Crystal	Space group	Functional	Result	measured
wulfenite (MoO4Pb)	-	r²SCAN	mass per unit volume 6.790 g cm⁻³; mean nearest-neighbour (NN) spacing 1.918 Å; lattice constant a 5.460 Å; length of lattice vector c 12.05 Å; average bond length from Pb to its 8 closest atoms 2.625 Å	density 6.95 g/cm³ (tetragonal 4/m, single crystal), a = 5.435, c = 12.11 Å (wulfenite)
I8Pd4Se3Te	Cm	r²SCAN+D3(BJ)	mass per unit volume 6.449 g cm⁻³; mean nearest-neighbour (NN) spacing 2.686 Å; lattice constant a 13.71 Å; b-axis lattice constant 7.787 Å; length of lattice vector c 9.298 Å; lattice angle β of the conventional cell 110.5 °	-
Fe2Ni5Pd2	C2/m	r²SCAN	mass per unit volume 9.564 g cm⁻³; mean nearest-neighbour (NN) spacing 2.471 Å; lattice constant a 10.80 Å; b-axis lattice constant 3.593 Å; length of lattice vector c 5.814 Å; lattice angle β of the conventional cell 108.1 °	-
GaInLa	P-62m	r²SCAN	mass per unit volume 6.932 g cm⁻³; mean nearest-neighbour (NN) spacing 2.970 Å; lattice constant a 7.653 Å; length of lattice vector c 4.582 Å; average bond length from La to its 11 closest atoms 3.389 Å	-
Al2AsGaIn2P4	Imm2	r²SCAN	mass per unit volume 4.017 g cm⁻³; mean nearest-neighbour (NN) spacing 2.411 Å; lattice constant a 4.009 Å; b-axis lattice constant 20.01 Å; length of lattice vector c 5.690 Å; average bond length from Al to its 4 closest atoms 2.388 Å	-
Cd3MgPt6Si2	R3m	r²SCAN	mass per unit volume 13.30 g cm⁻³; mean nearest-neighbour (NN) spacing 2.574 Å; lattice constant a 5.504 Å; length of lattice vector c 22.68 Å; average bond length from Mg to its 16 closest atoms 3.089 Å; average bond length from Cd to its 16 closest atoms 3.098 Å	-
Ge4PbSi3Sn8	Pm	GGA-PBEsol	mass per unit volume 5.480 g cm⁻³; mean nearest-neighbour (NN) spacing 2.603 Å; lattice constant a 7.521 Å; b-axis lattice constant 4.328 Å; length of lattice vector c 14.47 Å; lattice angle β of the conventional cell 99.79 °	-
Ba4ClFN4	C2	r²SCAN	mass per unit volume 4.945 g cm⁻³; mean nearest-neighbour (NN) spacing 2.130 Å; lattice constant a 14.89 Å; b-axis lattice constant 4.311 Å; length of lattice vector c 7.074 Å; lattice angle β of the conventional cell 102.7 °	-
Ag2Ga3Sn3	C222	r²SCAN	mass per unit volume 7.595 g cm⁻³; mean nearest-neighbour (NN) spacing 3.041 Å; average bond length from Ga to its 12 closest atoms 3.107 Å	-
Ca4InMg6Zn3	P1	r²SCAN	mass per unit volume 2.923 g cm⁻³; mean nearest-neighbour (NN) spacing 2.933 Å; lattice constant a 5.931 Å; b-axis lattice constant 7.711 Å; length of lattice vector c 8.814 Å; average bond length from Zn to its 10 closest atoms 3.064 Å	-
HgMg7S2Te6	Pm	GGA-PBEsol	mass per unit volume 4.074 g cm⁻³; mean nearest-neighbour (NN) spacing 2.654 Å; lattice constant a 7.628 Å; b-axis lattice constant 4.425 Å; length of lattice vector c 14.72 Å; lattice angle β of the conventional cell 100.1 °	-
Mo2Nb3Si2V	Pmm2	r²SCAN	mass per unit volume 7.867 g cm⁻³; mean nearest-neighbour (NN) spacing 2.535 Å; lattice constant a 4.970 Å; b-axis lattice constant 4.992 Å; length of lattice vector c 4.915 Å; average bond length from V to its 14 closest atoms 2.880 Å	-
As5Ga4In6P3Sb2	Cm	r²SCAN	mass per unit volume 5.239 g cm⁻³; mean nearest-neighbour (NN) spacing 2.528 Å; lattice constant a 34.74 Å; b-axis lattice constant 4.220 Å; length of lattice vector c 7.278 Å; lattice angle β of the conventional cell 94.13 °	-
AlAs3Sc4Se3	Pmm2	r²SCAN	mass per unit volume 3.532 g cm⁻³; mean nearest-neighbour (NN) spacing 2.519 Å; lattice constant a 4.172 Å; b-axis lattice constant 12.48 Å; length of lattice vector c 6.036 Å; average bond length from Al to its 4 closest atoms 2.490 Å	-
O10Sn2TiZn2Zr	Cm	HSE	mass per unit volume 5.411 g cm⁻³; mean nearest-neighbour (NN) spacing 1.964 Å; lattice constant a 10.18 Å; b-axis lattice constant 3.878 Å; length of lattice vector c 10.38 Å; lattice angle β of the conventional cell 91.38 °	-
Mg4STe4Zn	P1	r²SCAN	mass per unit volume 3.882 g cm⁻³; mean nearest-neighbour (NN) spacing 2.575 Å; lattice constant a 6.229 Å; b-axis lattice constant 7.582 Å; length of lattice vector c 7.635 Å; average bond length from Te to its 4 closest atoms 2.764 Å	-
Al8Co3Pt2Ru3	I4/mmm	r²SCAN	mass per unit volume 8.825 g cm⁻³; mean nearest-neighbour (NN) spacing 2.516 Å; lattice constant a 4.178 Å; length of lattice vector c 23.42 Å; average bond length from Co to its 8 closest atoms 2.523 Å; average bond length from Ru to its 8 closest atoms 2.523 Å	-
Ag2BaSeSnTe3	P1	GGA-PBEsol	mass per unit volume 6.208 g cm⁻³; mean nearest-neighbour (NN) spacing 2.749 Å; lattice constant a 6.762 Å; b-axis lattice constant 6.898 Å; length of lattice vector c 6.964 Å; average bond length from Te to its 2 closest atoms 2.752 Å	-
BeMg3S4	I-42m	HSE	mass per unit volume 2.153 g cm⁻³; mean nearest-neighbour (NN) spacing 2.254 Å; average bond length from Mg to its 4 closest atoms 2.443 Å	-
Cd2Si2SbPAs2	C2	HSE	mass per unit volume 4.922 g cm⁻³; mean nearest-neighbour (NN) spacing 2.402 Å; lattice constant a 12.40 Å; b-axis lattice constant 5.956 Å; length of lattice vector c 5.987 Å; lattice angle β of the conventional cell 117.1 °	-
KP2Rb3Zn	R3m	GGA-PBEsol	mass per unit volume 2.771 g cm⁻³; mean nearest-neighbour (NN) spacing 2.864 Å; lattice constant a 5.790 Å; length of lattice vector c 26.18 Å; average bond length from K to its 9 closest atoms 3.713 Å; average bond length from Rb to its 9 closest atoms 3.668 Å	-
Na2O4W	R-3	r²SCAN	mass per unit volume 3.832 g cm⁻³; mean nearest-neighbour (NN) spacing 1.914 Å; lattice constant a 15.74 Å; length of lattice vector c 10.68 Å; average bond length from Na to its 4 closest atoms 2.278 Å	-
rhombohedral O3PbZr	R3c	HSE	mass per unit volume 7.878 g cm⁻³; lattice constant a 5.881 Å; length of lattice vector c 14.63 Å; average bond length from Zr to its 6 closest atoms 2.108 Å	O3PbZr (Pbam): density 8.3 g/cm³
HfNi2Si4Ti3	Amm2	r²SCAN	mass per unit volume 6.459 g cm⁻³; mean nearest-neighbour (NN) spacing 2.411 Å; lattice constant a 3.921 Å; b-axis lattice constant 8.406 Å; length of lattice vector c 8.607 Å; average bond length from Ti to its 15 closest atoms 2.883 Å	-